Computed values

According to r²SCAN, Ca₃PdPt₆B₂ (R3̄m) has a mean Bader charge on calcium atoms of 1.42 e, a mean Bader charge on palladium atoms of -0.51 e, a mean Bader charge on platinum atoms of -0.74 e and a mean Bader charge on boron atoms of 0.35 e.

According to r2SCAN+rVV10, La₄SbTe₂S (P2/m) has a mean Bader charge on lanthanum atoms of 1.53 e, a mean Bader charge on antimony atoms of -1.73 e, a mean Bader charge on tellurium atoms of -1.39 e and a mean Bader charge on sulfur atoms of -1.61 e.

At the r2SCAN+rVV10 level, Hg₂Tl₆Te₃ (P1̄) shows a mean Bader charge on mercury atoms of -0.12 e, a mean Bader charge on thallium atoms of 0.37 e and a mean Bader charge on tellurium atoms of -0.65 e.

According to r²SCAN, Sc₅ZnIn₃ (P6₃/mcm) has a mean Bader charge on scandium atoms of 1.41 e, a mean Bader charge on zinc atoms of -1.01 e and a mean Bader charge on indium atoms of -2.01 e.

According to r²SCAN, RuPdAl₂ (Fm3̄m) has a mean Bader charge on ruthenium atoms of -2.23 e, a mean Bader charge on palladium atoms of -1.79 e and a mean Bader charge on aluminum atoms of 2.01 e.

At the r2SCAN+U level, Mg6NiCrO8 (P4/mmm) shows a mean Bader charge on magnesium atoms of 1.75 e, a mean Bader charge on nickel atoms of 1.19 e, a mean Bader charge on chromium atoms of 1.46 e and a mean Bader charge on oxygen atoms of -1.64 e.

At the r²SCAN level, SrAgAu₂Al (I4̄m2) shows a mean Bader charge on strontium atoms of 1.46 e, a mean Bader charge on silver atoms of -0.18 e, a mean Bader charge on gold atoms of -1.30 e and a mean Bader charge on aluminum atoms of 1.32 e.

At the r²SCAN level, SrCa2RhO6 (P21/c) shows a mean Bader charge on strontium atoms of 1.59 e, a mean Bader charge on calcium atoms of 1.60 e, a mean Bader charge on rhodium atoms of 2.03 e and a mean Bader charge on oxygen atoms of -1.14 e.